Simulation summary

1. MgCrO$_{3}$ in #148: MACE-MPA-0 (machine-learned potential) C44 58.91 GPa, Hill-averaged Poisson ratio 0.330, longitudinal wave speed c$_{L}$ in a polycrystal 7.747 km/s, transverse acoustic velocity v$_{T}$ in polycrystalline form 3.902 km/s, Debye temperature from elastic wave velocities 600.2 K
2. Fr$_{2}$KI$_{3}$ in #164: DFT (r2SCAN) C44 8.55 GPa, Hill-averaged Poisson ratio 0.303, longitudinal wave speed c$_{L}$ in a polycrystal 1.949 km/s, transverse acoustic velocity v$_{T}$ in polycrystalline form 1.035 km/s, Debye temperature from elastic wave velocities 90.05 K
3. HfVGa in #129: PET-MAD-S 1.6 (machine-learned potential) C44 77.14 GPa, Hill-averaged Poisson ratio 0.357
4. AuAlTe$_{2}$ in #122: DFT (PBEsol) C44 26.93 GPa, Hill-averaged Poisson ratio 0.344, longitudinal wave speed c$_{L}$ in a polycrystal 3.519 km/s, transverse acoustic velocity v$_{T}$ in polycrystalline form 1.717 km/s, Debye temperature from elastic wave velocities 185.9 K
5. Hg$_{3}$Zn$_{2}$Te$_{5}$ in #160: DFT (PBEsol) C44 15.17 GPa, Hill-averaged Poisson ratio 0.333, longitudinal wave speed c$_{L}$ in a polycrystal 3.051 km/s, transverse acoustic velocity v$_{T}$ in polycrystalline form 1.528 km/s, Debye temperature from elastic wave velocities 161.0 K
6. ZrPdNiSn in #216: DFT (PBEsol) C44 64.11 GPa, Hill-averaged Poisson ratio 0.411
7. AgHg2InSe4 in I-42m: PET-MAD-S 1.6 (machine-learned potential) C44 15.44 GPa, highest Γ-point phonon frequency of the simulation cell 196.6 cm⁻¹, Hill-averaged Poisson ratio 0.396, longitudinal wave speed c$_{L}$ in a polycrystal 3.011 km/s, transverse acoustic velocity v$_{T}$ in polycrystalline form 1.251 km/s, Debye temperature from elastic wave velocities 137.4 K
8. Au$_{6}$InSb in #187: MACE-MPA-0 (machine-learned potential) C44 8.79 GPa, highest Γ-point phonon frequency of the simulation cell 114.2 cm⁻¹, Hill-averaged Poisson ratio 0.470, longitudinal wave speed c$_{L}$ in a polycrystal 2.675 km/s, transverse acoustic velocity v$_{T}$ in polycrystalline form 0.641 km/s, Debye temperature from elastic wave velocities 80.86 K
9. CoPt$_{5}$ in #189: MEAM (force field) C44 65.54 GPa, Hill-averaged Poisson ratio 0.367, longitudinal wave speed c$_{L}$ in a polycrystal 4.347 km/s, transverse acoustic velocity v$_{T}$ in polycrystalline form 1.995 km/s, Debye temperature from elastic wave velocities 273.8 K
10. Co4CuGa5 in P4/mmm: PET-OMat-S (machine-learned potential) C44 79.29 GPa, Hill-averaged Poisson ratio 0.340, longitudinal wave speed c$_{L}$ in a polycrystal 5.023 km/s, transverse acoustic velocity v$_{T}$ in polycrystalline form 2.474 km/s, Debye temperature from elastic wave velocities 357.8 K
11. LiAgAl$_{2}$Se$_{4}$ in #82: DFT (r2SCAN) C44 25.56 GPa, Hill-averaged Poisson ratio 0.330, longitudinal wave speed c$_{L}$ in a polycrystal 4.179 km/s, transverse acoustic velocity v$_{T}$ in polycrystalline form 2.104 km/s, Debye temperature from elastic wave velocities 243.6 K
12. Al$_{2}$S$_{3}$ in #167: PET-MAD-S 1.6 (machine-learned potential) C44 51.40 GPa, Hill-averaged Poisson ratio 0.274, longitudinal wave speed c$_{L}$ in a polycrystal 7.986 km/s, transverse acoustic velocity v$_{T}$ in polycrystalline form 4.454 km/s, Debye temperature from elastic wave velocities 571.0 K
13. InGa$_{4}$AlAs$_{5}$N in #143: PET-MAD-S 1.6 (machine-learned potential) C44 35.64 GPa, highest Γ-point phonon frequency of the simulation cell 601.3 cm⁻¹, ΔE$_{mix}$ vs. P3 InGa$_{4}$AlN$_{6}$ and P3 InGa$_{4}$AlAs$_{6}$ 102.1 meV/atom, Hill-averaged Poisson ratio 0.258, Vickers hardness (empirical model) 6.434 GPa, longitudinal wave speed c$_{L}$ in a polycrystal 4.967 km/s
14. Ca$_{2}$AgInSe$_{4}$ in #121: hybrid DFT (HSE06) C44 8.24 GPa, Hill-averaged Poisson ratio 0.411, longitudinal wave speed c$_{L}$ in a polycrystal 3.446 km/s, transverse acoustic velocity v$_{T}$ in polycrystalline form 1.337 km/s, Debye temperature from elastic wave velocities 142.2 K
15. TiVMoPt in #216: DFT (PBEsol) C44 89.83 GPa, Hill-averaged Poisson ratio 0.323, longitudinal wave speed c$_{L}$ in a polycrystal 5.631 km/s, transverse acoustic velocity v$_{T}$ in polycrystalline form 2.882 km/s, Debye temperature from elastic wave velocities 394.7 K
16. La3Zn2 in I4/mmm: PET-MAD-S 1.6 (machine-learned potential) C44 20.27 GPa, Hill-averaged Poisson ratio 0.331, longitudinal wave speed c$_{L}$ in a polycrystal 2.832 km/s, transverse acoustic velocity v$_{T}$ in polycrystalline form 1.424 km/s, Debye temperature from elastic wave velocities 155.4 K